Computed values

zinc-blende Ge₀.₅Si₀.₅, C interstitial, ordered model, charge +1, 1 unpaired electron; GGA-PBEsol (remark: from a small supercell, whose images affect the defect strongly); C–Si distance to the 2 nearest Si neighbors: 1.83 Å; force constant k of the C–Si stretch (2 nearest Si atoms): 14.5 eV/Å²; nearest-neighbor C–Ge distance: 1.89 Å; C–Ge stretching force constant for the nearest Ge atom: 14.9 eV/Å²